First-principles data

With B3LYP-D4/C-PCM with 12 explicit outer waters, we obtain for [CoF₂(OH)(H₂O)₃]⁰(aq) (octahedral, singlet) a mean bond length from Co to F of 1.869 Å, a mean bond length from Co to hydroxide of 1.877 Å, a mean bond length from Co to water of 1.942 Å, a number of hydrogen bonds donated to the outer waters of 6 and a number of hydrogen bonds accepted from the outer waters of 6.